Calculations on Hf1 O8 Si1 Sn2 in P2 with DFT (PBEsol) (remark: doubtful) yield a hole mass (harmonic mean over directions) of 2.393 m_e.

With DFT (PBEsol), we obtain for Cu2Sb-type diiron arsenide a density of states within about 0.2 eV of the Fermi level of 0.939 states/eV per atom, a spin polarisation near the Fermi level of -71.75 % and a largest spin moment on one atom of 2.464 μB. Measurements on Fe2As (P4/nmm) find an ordered moment of 1.28 μB (Cu2Sb type, for Fe, M(I) site).